DFT results

Q: What does transition-state theory on r2SCAN+rVV10 give for the reaction SiMe3(OMe) → C4H11OSi* + H* (by C-H scission; SiMe3(OMe) = methoxytrimethylsilane) on bare W(110) (1.13 nm² cell, gas at 10 Pa) (remark: this method missed its lab check on sticking probabilities; assumes that the H is carried off)?
A: The log10 of the net rate per site in s⁻¹, ignoring competing reactions (150 °C) is 4.4, the log10 of the net rate per site in s⁻¹, ignoring competing reactions (250 °C) is 4.3, the log10 of the net rate per site in s⁻¹, ignoring competing reactions (350 °C) is 4.2 and the log10 of the net rate per site in s⁻¹, ignoring competing reactions (450 °C) is 3.8.